Compound & Symmetry & System & Theory & Remark & Result \\
\hline
reaction MoH2Cp2* → MoH2(Cp)* + (Cp)* on Si-terminated tetragonal MoSi2(112) precovered with 4.8 CH3 per nm² & - & surface cell area 1.65 nm² & rev-vdW-DF2 & this method missed its lab check on clean surfaces' barriers; the surface itself rearranges; the layer rearranges into a higher form than its reference, and a lower one may exist; DFT didn't follow the whole path; it binds differently on the clean surface; the clean surface's value is doubtful & energy of the transition state less that on the clean surface, both relative to the gas 2.47 eV \\
2H-AlN & - & pair made of a titanium substitutional on aluminum and hydrogen in an interstitial position, charge -2, spin 1, about Cs symmetry, nucleus: Al with 4 N at 1.85 to 1.90 Å, 3.13 Å from the atom with the most spin & PBEsol on HSE06 geometries & - & quadrupole coupling eQVzz/h of ²⁷Al -3.02 MHz; net spin on the atom (in its Voronoi cell) 0.012 electrons \\
zinc blende GaN with Mg on 12.5% of the cation sites and Mo on 4.17% of the cation sites & - & stress-free, one quasi-random Ga40Mg6Mo2N48 cell & r2SCAN+rVV10 & - & volume per cation site 23.23 Å³ \\
monoclinic ZrO2 & P21/c & S on O's site, charge +3, spin 1/2, on the O site with 3 Zr at a mean 2.09 Å, about C1 symmetry, nucleus: O with 4 Zr at 2.12 to 2.31 Å, 2.89 Å from the atom with the most spin & HSE & this charge is never the stable one & isotropic ¹⁷O hyperfine coupling a -5.92 MHz; axial ¹⁷O hyperfine coupling b (A∥ = a + 2b) -3.78 MHz; quadrupole coupling eQVzz/h of ¹⁷O -0.68 MHz; field-gradient asymmetry η 0.83; net spin on the atom (in its Voronoi cell) 0.024 electrons; net s spin on the atom (in its PAW sphere) 0.001 electrons \\